Calculations on an O atom (bonded to 2 In, 1 Ga and 1 Zn at 1.87 to 2.16 Å) in InGaZnO$_4$ in a low-density amorphous state at 5.53 g/cm³ (pristine structure from quench run 1) with HSE06 on r2SCAN geometries (remark: such values missed their lab check; a learned potential made the glass) yield a NQCC C_Q for ¹⁷O of -2.43 MHz.